DFT results

Within DFT (r2SCAN), monoclinic La3Au2Al4 (C2/m, monoclinic) is found to have a states at Fermi level with spin-orbit coupling of 0.73 per eV per atom.
monoclinic C5H6ClN3O (P2_1/c, monoclinic) was studied in r²SCAN + spin-orbit coupling, where its valence spin splitting equals 0.00 meV, its valence spin splitting coefficient α equals 0.00 eV Å, its conduction spin splitting equals 0.00 meV and its conduction spin splitting coefficient α equals 0.00 eV Å.
Within DFT (r2SCAN), orthorhombic PdPtZn (Cmcm, orthorhombic) is found to have an interband ε2 (0.5 eV) of 34, an interband ε2 (0.75 eV) of 23, an interband ε2 (1 eV) of 20, an interband ε2 (1.25 eV) of 19, an interband ε2 (1.5 eV) of 18 and an interband ε2 (2 eV) of 16.
Within DFT (r2SCAN), Sc3MgNi8 (R3m) is found to have a states at the Fermi level of 0.58 per eV per atom.
Within DFT (r2SCAN), cubic YNi4Cd (F-43m, cubic) is found to have a magnetisation of 0.086 T and a spin polarisation at Fermi level of -32 %.
monoclinic Nb6CS2 (P2_1/c, monoclinic) was studied in DFT (r2SCAN), where its interband ε2 (0.5 eV) equals 105, its interband ε2 (0.75 eV) equals 73, its interband ε2 (1 eV) equals 51, its interband ε2 (1.25 eV) equals 41, its interband ε2 (1.5 eV) equals 33 and its interband ε2 (2 eV) equals 25.
tetragonal Mg4AuBi (P4/mmm, tetragonal) was studied in DFT (r2SCAN), where its volume equals 24.5 Å³/atom.
Within DFT (r2SCAN), orthorhombic LaZn2Ga4 (Cmmm, orthorhombic) is found to have a states at the Fermi level of 0.34 per eV per atom.
Within DFT (r2SCAN), Sr4InSn3 (Pmm2) is found to have a mean Bader charge (Sr) of 1.34 e, a mean Bader charge (In) of -1.20 e and a mean Bader charge (Sn) of -1.39 e.
Cu3Au-type TaIr3 was studied in DFT (r2SCAN), where its interband ε2 (3 eV) equals 41 and its interband ε2 (5 eV) equals 16.
tetragonal Ba2SnO2Se2 (I4/mmm, tetragonal) was studied in DFT (r2SCAN), where its electron effective mass equals 0.22 m_e.
orthorhombic Ca3Au3In (Pnma, orthorhombic) was studied in DFT (r2SCAN), where its elastic constant (C44) equals 36.3 GPa, its elastic constant (C55) equals 19.9 GPa and its elastic constant (C66) equals 28.5 GPa.
tetragonal Tl4NpO5 (I4/m, tetragonal) was studied in DFT (r2SCAN), where its nearest neighbours (Np–O) equals 2.03 Å and its nearest neighbours (Tl–O) equals 2.53 Å.
Within r²SCAN+U shifted to the HSE06 gap, RbMnCrF6 (P312) is found to have a refractive index at long wavelengths of 1.43, an electronic permittivity of 2.06, a refractive index at 589 nm of 1.44, a birefringence at long wavelengths of 0.020, a birefringence at 589 nm of 0.022 and a Abbe number of 66.
monoclinic C18H14ClNO2 (P2_1, monoclinic) was studied in r²SCAN+rVV10, where its electron mass (along b) equals 26 m_e.
orthorhombic Mg2CdZn2Se5 (Imm2, orthorhombic) was studied in r²SCAN+rVV10, where its electrons per atom (filled shells, Cd 4d) equals 10, its band centre from the valence band top (filled shells, Cd 4d) equals -7.82 eV, its electrons per atom (filled shells, Zn 3d) equals 10, its band centre from the valence band top (filled shells, Zn 3d) equals -6.21 eV, its electrons per atom (filled shells, Se 4p) equals 5.3 and its band centre from the valence band top (filled shells, Se 4p) equals -2.11 eV.
Within DFT (r2SCAN), hexagonal La6CoGa2 (P-62m, hexagonal) is found to have a quadrupole coupling size (Ga) of 27.3 MHz and a highest NQR line (Ga) of 13.6 MHz.
trigonal Pb2EuS3 (P-3m1, trigonal) was studied in r²SCAN+rVV10, where its absorption of a small sphere in water (400 to 700 nm) equals 2.6 μm²/μm³ and its absorption of a small sphere in water (700 to 1350 nm) equals 2.7 μm²/μm³.
orthorhombic Li2HgPdF8 (Cmmm, orthorhombic) was studied in DFT (r2SCAN), where its energy above hull equals 49 meV/atom, its cohesive energy equals 3.30 eV/atom, its density equals 5.27 g/cm³ and its formation energy with spin-orbit coupling equals -2.074 eV/atom.
KCu2TeCl8 (P-1) was studied in r²SCAN+rVV10, where its volume equals 26.3 Å³/atom.
Sn2Te5 (C2/m) was studied in r²SCAN+rVV10, where its field gradient Vzz (Sn) equals -14.3 ×10²¹ V/m² and its field gradient's asymmetry (Sn) equals 0.11.
Within DFT (r2SCAN), orthorhombic CuNiPdSe4 (Imma, orthorhombic) is found to have a volume of 19.4 Å³/atom.
Within DFT (r2SCAN), trigonal KTlF4 (P3_1, trigonal) is found to have an electron density of states mass of 0.58 m_e, an effective density of conduction states at 300 K of 1.1e+19 per cm³, a distance to the next conduction band of 1.18 eV, a hole mass of 48 m_e, a hole density of states mass of 22 m_e and an effective density of valence states at 300 K of 2.6e+21 per cm³.
tetragonal KGaPo2 (I4/mcm, tetragonal) was studied in r²SCAN+rVV10, where its nearest neighbours (Ga–Po) equals 2.75 Å and its nearest neighbours (K–K) equals 3.56 Å.